First-principles data

Na4SnO3 in Cc | DFT-r2SCAN (remark: signs depend on the cell's orientation) | piezoelectric charge constant (d11): -4.0 pC/N | piezoelectric charge constant (d12): 3.1 pC/N | piezoelectric charge constant (d13): -2.9 pC/N | piezoelectric charge constant (d15): 7.8 pC/N | piezoelectric charge constant (d24): 5.9 pC/N | piezoelectric charge constant (d26): 1.3 pC/N